Relaxed structures from a DFT study of interstitial H near the interface of nitrided SiO2 on the polar faces of 4H-SiC

They can include metastable forms and reference structures, such as a clean host or a free molecule. Learned potentials proposed many of the starting structures, and made any amorphous part.

A periodic cell (C83H4N13O62Si122, charge -1), relaxed in r2SCAN:
284
Lattice="11.0972 0 0 -0.4268 11.089 0 -0.4669 -0.38 26.8402" pbc="T T T"
C 7.985 0.701 0.542
C 2.022 2.057 0.708
C 3.288 7.288 0.701
C 0.21 7.946 0.691
C 10.129 2.938 0.793
C 6.34 6.517 0.756
N 5.003 1.376 0.918
C 1.215 5.057 0.866
N 8.376 8.79 0.88
N 5.406 9.564 0.867
N 2.451 10.247 0.94
N 10.547 10.967 0.887
N 7.093 3.608 0.962
N 4.191 4.284 0.965
N 9.252 5.825 0.999
Si 9.732 1.131 1.307
Si 5.028 7.852 1.293
Si 1.996 8.549 1.34
Si 10.047 9.288 1.298
Si 7.104 10.007 1.261
Si 1.577 0.321 1.363
Si 6.679 1.904 1.355
Si 3.754 2.587 1.36
Si 0.761 3.332 1.43
Si 8.775 4.136 1.433
Si 5.841 4.777 1.438
Si 2.945 5.513 1.434
Si 8.051 7.079 1.403
Si 4.141 10.758 1.369
Si -0.159 6.248 1.475
C 1.578 0.376 3.248
C 9.687 1.129 3.2
C 6.709 1.857 3.236
C 3.703 2.588 3.245
C 4.994 7.771 3.203
C 1.994 8.495 3.233
C 10.127 9.238 3.208
C 7.129 10.031 3.186
C 0.741 3.333 3.293
C 8.829 4.088 3.292
C 5.855 4.828 3.296
C 2.883 5.562 3.297
C -0.12 6.285 3.321
C 7.982 7.063 3.267
C 4.144 10.733 3.252
Si 8.838 10.486 3.847
Si 6.279 0.146 3.895
Si 3.287 0.869 3.893
Si 0.299 1.603 3.887
Si 8.412 2.347 3.884
Si 5.415 3.087 3.893
Si 2.45 3.826 3.917
Si 10.539 4.558 3.939
Si 7.558 5.336 3.917
Si 4.587 6.057 3.923
Si 1.592 6.783 3.915
Si 9.69 7.537 3.908
Si 6.701 8.3 3.865
Si 3.713 9.005 3.872
Si 0.723 9.737 3.877
C 6.282 0.159 5.789
C 3.287 0.868 5.787
C 0.306 1.602 5.778
C 8.442 2.322 5.751
C 5.386 3.081 5.753
C 2.437 3.833 5.798
C 10.528 4.562 5.811
C 7.567 5.366 5.773
C 4.594 6.05 5.803
C 1.588 6.787 5.802
C 9.693 7.539 5.793
C 6.696 8.292 5.771
C 3.714 9.004 5.777
C 0.729 9.734 5.774
C 8.84 10.474 5.754
Si 1.584 0.368 6.398
Si 9.694 1.105 6.387
Si 6.723 1.935 6.445
Si 3.719 2.598 6.405
Si 0.722 3.34 6.408
Si 8.763 4.064 6.437
Si 5.905 4.769 6.45
Si 2.888 5.56 6.414
Si -0.134 6.291 6.41
Si 7.98 7.057 6.412
Si 4.998 7.772 6.415
Si 2.011 8.51 6.42
Si 10.119 9.255 6.41
Si 7.123 10.012 6.404
Si 4.154 10.736 6.41
H 7.123 3.583 7.055
C 1.586 0.365 8.282
C 9.69 1.105 8.275
C 6.697 1.817 8.343
C 3.736 2.603 8.292
C 0.744 3.334 8.294
C 8.876 4.104 8.316
C 5.816 4.854 8.346
C 2.872 5.564 8.298
C -0.129 6.315 8.291
C 7.982 7.043 8.314
C 4.992 7.786 8.313
C 2.007 8.512 8.322
C 10.121 9.261 8.308
C 7.131 9.989 8.304
C 4.135 10.726 8.312
Si -0.117 -0.103 8.932
Si 7.985 0.621 8.941
Si 4.998 1.36 8.945
Si 2.04 2.081 8.886
Si 10.103 2.841 8.875
Si 7.132 3.593 8.854
Si 1.162 5.096 8.889
Si 9.277 5.808 8.939
Si 0.295 8.023 8.948
Si 8.412 8.768 8.937
Si 5.421 9.499 8.943
Si 4.139 4.334 8.954
Si 6.267 6.553 8.951
Si 3.29 7.279 8.954
Si 2.431 10.235 8.951
C 10.09 2.832 10.729
C -0.107 -0.097 10.844
C 7.994 0.632 10.843
C 4.989 1.367 10.846
C 2.045 2.069 10.754
C 7.138 3.599 10.814
C 1.164 5.107 10.758
C 9.273 5.808 10.846
C 8.417 8.781 10.839
C 4.142 4.328 10.868
C 6.278 6.552 10.851
C 3.281 7.272 10.869
C 0.282 8.019 10.865
C 5.415 9.488 10.852
C 2.425 10.229 10.87
Si 0.733 3.334 11.159
Si 9.712 1.144 11.443
Si 6.704 1.884 11.433
Si 8.856 4.063 11.428
Si 7.991 7.05 11.444
Si 1.592 0.396 11.502
Si 3.704 2.601 11.469
Si 5.873 4.817 11.469
Si 2.845 5.541 11.493
Si -0.121 6.278 11.491
Si 4.989 7.755 11.496
Si 1.987 8.497 11.491
Si 10.12 9.282 11.477
Si 7.122 10.002 11.459
Si 4.141 10.729 11.466
C 0.739 3.33 12.886
C 9.729 1.172 13.347
C 6.686 1.885 13.315
C 7.999 7.061 13.314
C 3.689 2.612 13.385
C 8.902 4.052 13.362
C 5.906 4.834 13.399
C 2.826 5.506 13.439
C 4.969 7.726 13.425
C 1.969 8.488 13.383
C 10.114 9.314 13.395
C 7.112 10.01 13.352
C 4.137 10.714 13.363
C 1.594 0.419 13.504
C -0.126 6.255 13.454
Si 6.257 0.163 13.949
Si 0.359 1.841 13.909
Si 8.407 2.362 13.929
Si 2.215 3.739 13.902
Si -0.375 4.384 13.905
Si 7.663 5.331 13.929
Si 3.686 8.986 13.938
Si 3.335 0.89 14.016
Si 5.426 3.13 13.991
Si 9.678 7.585 13.963
Si 6.7 8.266 13.981
Si 8.806 10.556 13.952
Si 4.555 5.965 14.058
Si 1.569 6.735 14.089
Si 0.719 9.748 14.076
C 0.735 3.304 15.208
H 6.711 8.26 15.463
O 3.639 0.97 15.647
O 8.39 2.195 15.575
O 7.953 5.453 15.55
O 3.49 8.948 15.566
O 8.557 10.739 15.594
N 6.303 0.411 15.701
O 4.556 5.687 15.707
N 9.509 7.778 15.681
N 5.379 3.106 15.76
N 0.736 9.436 15.832
N 1.634 6.803 15.876
Si 7.925 0.757 16.197
Si 5.061 1.467 16.299
H 0.717 3.279 16.297
Si 2.134 8.446 16.301
Si 8.988 6.323 16.437
Si 5.014 4.498 16.734
O 10.359 5.449 16.722
Si -0.621 8.78 16.707
Si 0.613 6.264 17.187
O 6.125 5.17 17.725
O 0.031 7.692 17.74
O 7.921 0.871 17.78
O 3.917 3.937 17.838
O 8.227 6.774 17.764
O 2.591 8.438 17.832
O 9.753 9.69 17.838
O 4.91 1.52 17.921
Si 6.877 6.349 18.527
O 1.164 5.663 18.616
O 5.958 7.676 18.695
O 0.29 0.649 18.824
Si 4.001 2.595 18.757
O 2.518 1.996 18.98
Si 10.011 10.475 19.221
Si 7.625 0.391 19.282
O 6.036 10.341 19.335
Si 2.472 8.86 19.37
O 2.085 10.43 19.4
Si 1.724 0.746 19.578
Si 5.541 8.836 19.747
O 9.01 -0.225 19.802
O 7.434 5.813 19.942
Si 0.682 6.383 20.03
O 3.952 8.777 20.004
O 7.407 1.741 20.141
O 10.14 6.223 20.121
O 1.435 7.842 20.105
O 4.631 2.816 20.222
O -0.377 9.81 20.56
Si 8.804 5.526 20.756
O 8.927 3.896 20.87
O 6.232 8.441 21.147
O 1.402 0.874 21.176
Si 7.918 2.712 21.346
O 1.187 5.655 21.393
Si 5.128 2.618 21.744
Si 0.204 10.674 21.831
O 6.548 3.386 21.913
O 5.44 1.073 22.148
O 8.571 6.144 22.221
O 7.589 10.425 22.157
O 8.655 1.833 22.495
Si 6.603 9.204 22.507
O 10.518 0.032 22.777
O 3.981 3.117 22.75
O 1.264 9.906 22.788
Si 8.964 0.324 23.005
Si 1.287 5.783 22.998
O 5.303 9.809 23.245
O 2.336 6.926 23.443
Si 5.278 0.239 23.53
O 1.83 4.373 23.542
Si 7.728 6.61 23.498
O 7.336 8.164 23.458
O 6.396 5.704 23.662
O -0.107 6.124 23.731
O 3.715 0.231 23.853
Si 3.181 3.66 24.037
Si 2.035 10.361 24.15
O 8.611 0.003 24.567
O 4.586 7.318 24.666
O 6.138 0.868 24.769
O 4.198 4.68 24.771
Si 5.293 5.864 24.825
O 8.635 6.534 24.812
Si 2.991 7.526 24.788
O 2.578 9.064 24.919
O 1.5 0.132 25.11
O 2.642 2.53 25.059
Si 10.125 6.047 25.101
O -0.058 2.156 25.196
O 8.27 2.361 25.337
O 9.978 4.462 25.449
Si 7.596 0.862 25.518
Si 1.417 1.651 25.68
Si 9.732 2.906 25.821
O 2.536 6.706 26.117
O -0.284 7.142 26.116
O 6.124 5.876 26.2
H 0.793 4.685 26.616

A periodic cell (C83H4N13O62Si122, charge -1), relaxed in r2SCAN:
284
Lattice="11.0972 0 0 -0.4268 11.089 0 -0.4669 -0.38 26.8402" pbc="T T T"
C 7.99 0.694 0.535
C 2.026 2.058 0.719
C 6.34 6.521 0.746
C 3.287 7.29 0.701
C 0.209 7.949 0.693
C 10.133 2.931 0.788
N 4.992 1.374 0.903
C 1.209 5.058 0.867
N 8.374 8.783 0.892
N 5.403 9.567 0.867
N 2.444 10.249 0.941
N 10.541 10.969 0.903
N 7.092 3.607 0.962
N 4.18 4.282 0.953
N 9.252 5.833 0.987
Si 9.723 1.137 1.33
Si 6.674 1.89 1.337
Si 5.028 7.856 1.293
Si 1.992 8.552 1.338
Si 10.042 9.288 1.306
Si 7.105 10.003 1.263
Si 1.571 0.324 1.371
Si 3.761 2.59 1.383
Si 0.763 3.329 1.432
Si 8.785 4.138 1.42
Si 5.831 4.784 1.418
Si 2.941 5.51 1.429
Si 8.046 7.069 1.424
Si 4.135 10.762 1.364
Si -0.164 6.251 1.472
C 9.665 1.149 3.228
C 6.703 1.793 3.188
C 4.986 7.786 3.206
C 1.99 8.499 3.234
C 10.121 9.237 3.218
C 7.13 10.011 3.192
C 1.578 0.382 3.258
C 3.746 2.6 3.272
C 0.759 3.332 3.297
C 8.89 4.101 3.255
C 5.814 4.878 3.252
C 2.871 5.567 3.296
C -0.118 6.295 3.321
C 7.973 7.027 3.292
C 4.133 10.732 3.252
Si 8.833 10.5 3.844
Si 6.274 0.126 3.863
Si 3.296 0.888 3.89
Si 0.284 1.606 3.883
Si 8.33 2.422 3.91
Si 5.548 3.123 3.924
Si 2.474 3.819 3.91
Si 10.56 4.562 3.91
Si 7.532 5.228 3.938
Si 4.572 6.073 3.892
Si 1.586 6.788 3.907
Si 9.673 7.529 3.905
Si 6.707 8.278 3.86
Si 3.705 9.013 3.864
Si 0.717 9.741 3.873
H 7.117 3.568 4.49
C 6.274 0.135 5.779
C 3.287 0.871 5.792
C 0.301 1.605 5.783
C 8.423 2.336 5.812
C 5.409 3.087 5.821
C 2.444 3.833 5.802
C 10.548 4.567 5.801
C 7.557 5.334 5.826
C 4.575 6.064 5.791
C 1.585 6.791 5.802
C 9.687 7.535 5.798
C 6.693 8.281 5.776
C 3.708 9.005 5.777
C 0.725 9.735 5.777
C 8.835 10.476 5.76
Si 1.581 0.37 6.394
Si 9.693 1.103 6.397
Si 6.704 1.86 6.42
Si 3.718 2.598 6.416
Si 0.733 3.334 6.403
Si 8.83 4.08 6.409
Si 5.848 4.82 6.424
Si 2.875 5.561 6.409
Si -0.132 6.3 6.405
Si 7.977 7.05 6.418
Si 4.992 7.782 6.411
Si 2.006 8.512 6.418
Si 10.114 9.255 6.406
Si 7.126 9.998 6.399
Si 4.141 10.731 6.406
C 1.583 0.363 8.285
C 9.692 1.099 8.287
C 6.704 1.858 8.319
C 3.725 2.6 8.304
C 0.734 3.335 8.295
C 8.828 4.088 8.29
C 5.844 4.823 8.322
C 2.876 5.561 8.298
C -0.134 6.307 8.292
C 7.98 7.048 8.322
C 4.991 7.777 8.313
C 2.004 8.51 8.325
C 10.118 9.259 8.31
C 7.126 9.994 8.305
C 4.138 10.726 8.314
Si -0.116 -0.108 8.937
Si 7.986 0.628 8.936
Si 4.994 1.366 8.941
Si 2.03 2.077 8.892
Si 10.092 2.836 8.87
Si 7.129 3.592 8.936
Si 4.141 4.325 8.949
Si 1.162 5.093 8.89
Si 9.266 5.805 8.933
Si 6.271 6.547 8.945
Si 0.29 8.02 8.949
Si 8.411 8.773 8.941
Si 5.419 9.495 8.944
Si 3.287 7.278 8.954
Si 2.429 10.235 8.952
C 10.085 2.835 10.726
C -0.109 -0.099 10.849
C 7.988 0.633 10.841
C 4.99 1.365 10.844
C 2.041 2.067 10.759
C 7.136 3.597 10.839
C 1.164 5.106 10.759
C 9.271 5.802 10.843
C 6.274 6.546 10.848
C 8.414 8.78 10.842
C 4.144 4.328 10.866
C 3.279 7.271 10.87
C 0.279 8.017 10.867
C 5.413 9.485 10.853
C 2.423 10.229 10.873
Si 0.73 3.334 11.16
Si 9.709 1.143 11.441
Si 6.699 1.872 11.446
Si 8.864 4.064 11.442
Si 7.989 7.049 11.442
Si 1.589 0.394 11.506
Si 3.702 2.599 11.467
Si 5.863 4.822 11.482
Si 2.843 5.541 11.493
Si -0.122 6.276 11.491
Si 4.985 7.752 11.496
Si 1.984 8.495 11.492
Si 10.118 9.28 11.481
Si 7.119 9.999 11.46
Si 4.139 10.726 11.467
C 0.734 3.329 12.887
C 9.725 1.171 13.346
C 6.684 1.884 13.32
C 7.998 7.059 13.312
C 3.688 2.611 13.383
C 8.9 4.051 13.368
C 5.904 4.833 13.403
C 2.825 5.504 13.439
C 4.968 7.724 13.425
C 1.967 8.486 13.383
C 10.112 9.313 13.397
C 7.11 10.009 13.352
C 4.136 10.713 13.364
C 1.592 0.417 13.506
C -0.128 6.253 13.454
Si 0.358 1.839 13.91
Si 8.406 2.359 13.934
Si 2.213 3.737 13.901
Si -0.375 4.384 13.911
Si 7.662 5.331 13.933
Si 3.684 8.984 13.938
Si 6.255 0.16 13.954
Si 3.333 0.888 14.018
Si 5.422 3.128 13.996
Si 9.677 7.584 13.964
Si 6.698 8.264 13.98
Si 8.805 10.554 13.954
Si 4.551 5.965 14.062
Si 1.567 6.734 14.091
Si 0.718 9.746 14.079
C 0.734 3.302 15.209
H 6.711 8.257 15.463
O 3.639 0.97 15.647
O 8.389 2.193 15.577
O 7.953 5.454 15.552
O 3.489 8.945 15.566
O 8.555 10.738 15.593
N 6.301 0.409 15.703
O 4.552 5.685 15.708
N 9.508 7.778 15.681
N 5.378 3.105 15.762
N 0.737 9.433 15.833
N 1.633 6.8 15.876
Si 7.924 0.754 16.202
Si 5.059 1.466 16.303
H 0.719 3.277 16.298
Si 2.135 8.442 16.303
Si 8.988 6.324 16.441
Si 5.014 4.498 16.738
O 10.359 5.449 16.72
Si -0.621 8.779 16.709
Si 0.613 6.262 17.19
O 6.127 5.172 17.721
O 0.031 7.69 17.738
O 7.919 0.868 17.782
O 3.918 3.936 17.84
O 8.226 6.778 17.764
O 2.594 8.431 17.833
O 9.756 9.692 17.837
O 4.911 1.52 17.922
Si 6.877 6.349 18.53
O 1.165 5.661 18.616
O 5.957 7.675 18.695
O 0.291 0.65 18.823
Si 4.002 2.595 18.762
O 2.519 1.994 18.975
Si 10.015 10.475 19.223
Si 7.625 0.389 19.287
O 6.036 10.34 19.334
Si 2.473 8.857 19.371
O 2.085 10.427 19.389
Si 1.726 0.744 19.576
O 9.012 -0.229 19.799
Si 5.542 8.835 19.75
O 7.436 5.808 19.939
Si 0.684 6.377 20.035
O 3.952 8.776 20.004
O 7.412 1.742 20.14
O 10.142 6.219 20.114
O 1.436 7.838 20.103
O 4.632 2.816 20.224
O -0.37 9.81 20.558
Si 8.807 5.525 20.757
O 8.93 3.896 20.871
O 6.236 8.438 21.146
O 1.409 0.872 21.173
Si 7.921 2.712 21.348
O 1.186 5.65 21.396
Si 5.131 2.62 21.748
Si 0.211 10.674 21.832
O 6.551 3.389 21.909
O 5.444 1.076 22.149
O 7.591 10.426 22.148
O 8.576 6.153 22.216
O 8.657 1.831 22.493
Si 6.607 9.205 22.506
O 10.521 0.035 22.77
O 3.984 3.122 22.752
O 1.269 9.909 22.791
Si 8.966 0.321 23.002
Si 1.285 5.782 23.005
O 5.305 9.809 23.237
O 2.321 6.938 23.44
Si 5.284 0.24 23.531
O 1.842 4.38 23.549
Si 7.734 6.614 23.497
O 7.343 8.169 23.456
O 6.401 5.708 23.65
O -0.11 6.114 23.733
O 3.72 0.233 23.851
Si 3.191 3.663 24.046
Si 2.041 10.365 24.155
O 8.617 -0.009 24.56
O 4.582 7.32 24.635
O 6.149 0.863 24.767
O 4.214 4.68 24.775
Si 5.3 5.874 24.816
O 8.638 6.533 24.809
Si 2.99 7.529 24.783
O 2.583 9.068 24.922
O 1.508 0.136 25.115
O 2.653 2.53 25.063
Si 10.123 6.041 25.108
O -0.042 2.159 25.194
O 8.282 2.348 25.329
O 9.975 4.456 25.448
Si 7.608 0.851 25.52
Si 1.429 1.653 25.691
Si 9.741 2.896 25.82
O 2.547 6.708 26.114
O -0.283 7.141 26.117
O 6.134 5.92 26.186
H 0.786 4.682 26.617

A periodic cell (C83H4N13O62Si122, charge +1), relaxed in r2SCAN:
284
Lattice="11.0972 0 0 -0.4268 11.089 0 -0.4669 -0.38 26.8402" pbc="T T T"
C 7.987 0.697 0.533
C 2.028 2.056 0.708
C 3.286 7.285 0.688
C 0.209 7.945 0.679
C 10.133 2.936 0.785
C 6.344 6.509 0.751
N 5.004 1.373 0.917
C 1.218 5.056 0.86
N 8.376 8.783 0.884
N 5.406 9.563 0.864
N 2.451 10.247 0.939
N 10.548 10.964 0.887
N 7.096 3.603 0.97
N 4.196 4.281 0.975
N 9.252 5.821 1.003
Si 7.104 10.004 1.24
Si 1.58 0.322 1.348
Si 9.735 1.128 1.277
Si 6.679 1.895 1.328
Si 5.028 7.848 1.269
Si 1.994 8.547 1.324
Si 10.048 9.284 1.284
Si 3.757 2.585 1.351
Si 0.767 3.329 1.412
Si 8.781 4.134 1.409
Si 5.844 4.773 1.43
Si 2.947 5.513 1.42
Si 8.05 7.073 1.394
Si 4.138 10.753 1.35
Si -0.154 6.248 1.455
C 1.578 0.376 3.245
C 9.697 1.119 3.191
C 6.711 1.845 3.23
C 4.995 7.768 3.194
C 1.992 8.495 3.225
C 10.126 9.237 3.206
C 7.13 10.023 3.18
C 4.14 10.729 3.244
C 3.715 2.586 3.255
C 0.749 3.332 3.287
C 8.838 4.08 3.289
C 5.861 4.821 3.305
C 2.885 5.561 3.292
C -0.117 6.287 3.312
C 7.984 7.053 3.275
Si 8.425 2.329 3.798
Si 8.837 10.48 3.832
Si 6.273 0.128 3.863
Si 3.286 0.865 3.884
Si 0.305 1.604 3.871
Si 5.425 3.08 3.887
Si 2.458 3.827 3.906
Si 10.556 4.562 3.906
Si 7.564 5.328 3.909
Si 4.586 6.059 3.9
Si 1.595 6.786 3.901
Si 9.693 7.538 3.898
Si 6.699 8.291 3.852
Si 3.709 9 3.856
Si 0.722 9.737 3.867
H 7.617 3.17 5.626
C 8.376 2.369 5.736
C 8.822 10.504 5.748
C 6.258 0.106 5.773
C 3.281 0.872 5.783
C 0.28 1.62 5.771
C 5.439 3.077 5.792
C 2.453 3.834 5.793
C 10.58 4.586 5.793
C 7.573 5.319 5.806
C 4.587 6.057 5.791
C 1.595 6.795 5.794
C 9.688 7.547 5.789
C 6.696 8.277 5.766
C 3.707 8.995 5.768
C 0.723 9.74 5.769
Si 1.573 0.371 6.399
Si 9.703 1.101 6.415
Si 3.719 2.597 6.414
Si 0.751 3.34 6.412
Si 5.849 4.825 6.433
Si 2.88 5.564 6.417
Si -0.112 6.33 6.414
Si 7.981 7.061 6.421
Si 4.994 7.781 6.419
Si 2.006 8.515 6.422
Si 10.117 9.268 6.412
Si 7.123 9.986 6.41
Si 4.118 10.713 6.414
Si 6.619 1.777 6.461
Si 8.917 4.188 6.46
C 1.579 0.37 8.278
C 9.678 1.118 8.271
C 6.703 1.855 8.316
C 3.732 2.604 8.291
C 0.738 3.341 8.289
C 8.835 4.093 8.293
C 5.849 4.822 8.313
C 2.879 5.564 8.294
C -0.131 6.316 8.288
C 7.982 7.047 8.312
C 4.992 7.778 8.309
C 2.004 8.515 8.319
C 10.115 9.267 8.304
C 7.124 9.994 8.301
C 4.134 10.726 8.31
Si -0.117 -0.103 8.941
Si 7.982 0.622 8.949
Si 2.034 2.082 8.896
Si 10.104 2.843 8.883
Si 7.127 3.597 8.944
Si 1.167 5.102 8.899
Si 8.411 8.775 8.948
Si 4.983 1.362 8.955
Si 4.142 4.329 8.957
Si 9.273 5.823 8.952
Si 6.271 6.551 8.953
Si 3.287 7.282 8.962
Si 0.292 8.03 8.959
Si 5.416 9.494 8.953
Si 2.424 10.237 8.961
C 10.088 2.839 10.724
C -0.112 -0.091 10.841
C 7.988 0.636 10.837
C 4.991 1.369 10.841
C 2.044 2.073 10.754
C 7.14 3.599 10.831
C 1.165 5.111 10.756
C 9.272 5.806 10.843
C 6.275 6.548 10.844
C 8.413 8.783 10.838
C 5.412 9.488 10.85
C 4.147 4.331 10.861
C 3.279 7.274 10.866
C 0.278 8.023 10.864
C 2.421 10.234 10.869
Si 0.734 3.34 11.167
Si 1.589 0.399 11.514
Si 9.709 1.147 11.451
Si 6.699 1.875 11.454
Si 3.703 2.605 11.476
Si 8.866 4.068 11.452
Si 5.865 4.825 11.49
Si 2.845 5.545 11.502
Si -0.119 6.282 11.503
Si 7.988 7.053 11.451
Si 4.984 7.755 11.504
Si 1.984 8.5 11.498
Si 10.117 9.285 11.487
Si 7.117 10.001 11.468
Si 4.138 10.728 11.475
C 0.734 3.333 12.889
C 9.725 1.175 13.345
C 6.684 1.888 13.318
C 7.998 7.063 13.311
C 3.688 2.615 13.38
C 8.901 4.054 13.367
C 5.905 4.835 13.4
C 2.825 5.508 13.436
C 4.968 7.727 13.423
C 1.968 8.49 13.379
C 10.112 9.318 13.393
C 7.11 10.013 13.351
C 4.136 10.716 13.361
C 1.591 0.421 13.5
C -0.127 6.258 13.452
Si 0.359 1.843 13.914
Si 8.406 2.362 13.94
Si 2.214 3.741 13.905
Si -0.374 4.388 13.918
Si 7.662 5.336 13.938
Si 3.683 8.988 13.941
Si 6.255 0.164 13.961
Si 3.334 0.892 14.02
Si 5.423 3.132 14.004
Si 9.676 7.589 13.971
Si 6.698 8.268 13.986
Si 8.804 10.557 13.959
Si 4.552 5.967 14.067
Si 1.569 6.739 14.097
Si 0.718 9.748 14.084
C 0.736 3.303 15.21
O 7.954 5.459 15.55
H 6.708 8.261 15.466
O 3.639 0.973 15.643
O 8.389 2.195 15.577
O 3.488 8.951 15.563
O 8.554 10.743 15.592
N 6.301 0.414 15.701
O 4.554 5.685 15.705
N 9.503 7.785 15.679
N 5.377 3.109 15.761
N 0.737 9.435 15.829
N 1.637 6.804 15.871
Si 7.924 0.758 16.211
Si 5.058 1.47 16.309
H 0.72 3.277 16.299
Si 2.136 8.447 16.31
Si 8.99 6.327 16.445
Si 5.015 4.502 16.746
O 10.364 5.452 16.701
Si -0.623 8.785 16.712
Si 0.616 6.263 17.188
O 6.131 5.175 17.719
O 0.033 7.692 17.732
O 7.917 0.87 17.788
O 3.916 3.938 17.839
O 8.231 6.776 17.768
O 2.597 8.431 17.834
O 9.756 9.699 17.836
O 4.908 1.524 17.924
Si 6.88 6.351 18.536
O 1.166 5.66 18.61
O 5.96 7.677 18.696
O 0.291 0.652 18.833
Si 3.999 2.599 18.767
O 2.52 1.997 18.986
Si 10.014 10.477 19.227
Si 7.625 0.387 19.294
O 6.034 10.34 19.339
Si 2.475 8.858 19.375
O 2.085 10.427 19.389
Si 1.728 0.744 19.583
O 9.011 -0.232 19.806
Si 5.541 8.835 19.751
O 7.44 5.808 19.944
Si 0.689 6.377 20.03
O 3.953 8.774 20.009
O 10.149 6.216 20.121
O 1.436 7.837 20.102
O 7.411 1.738 20.151
O 4.639 2.825 20.224
O -0.373 9.803 20.56
Si 8.812 5.522 20.756
O 8.935 3.894 20.876
O 1.416 0.862 21.184
O 6.235 8.436 21.15
Si 7.927 2.711 21.352
O 1.203 5.645 21.389
Si 5.136 2.619 21.744
Si 0.212 10.663 21.83
O 6.557 3.381 21.925
O 5.433 1.07 22.146
O 8.579 6.145 22.222
O 7.587 10.427 22.161
O 8.666 1.834 22.503
Si 6.604 9.202 22.506
O 10.528 0.023 22.781
O 3.99 3.119 22.756
O 1.266 9.891 22.796
Si 8.975 0.321 22.995
Si 1.303 5.778 22.99
O 5.304 9.803 23.25
O 2.363 6.913 23.44
Si 5.275 0.234 23.522
Si 7.73 6.614 23.49
O 7.338 8.168 23.465
O 1.832 4.37 23.555
O 6.397 5.709 23.663
O -0.089 6.132 23.726
O 3.716 0.223 23.869
Si 3.189 3.66 24.036
Si 2.037 10.348 24.151
O 8.627 0.009 24.568
O 4.595 7.316 24.723
O 6.135 0.867 24.768
O 4.201 4.678 24.787
Si 5.301 5.857 24.827
O 8.636 6.528 24.81
Si 2.995 7.52 24.788
O 2.573 9.053 24.935
O 1.507 0.122 25.125
O 2.654 2.531 25.071
Si 10.13 6.051 25.079
O -0.052 2.152 25.198
O 8.266 2.37 25.344
Si 7.598 0.865 25.49
O 9.99 4.468 25.457
Si 1.427 1.647 25.664
Si 9.737 2.909 25.8
O 2.518 6.696 26.117
O -0.286 7.142 26.114
O 6.141 5.843 26.208
H 0.797 4.685 26.61
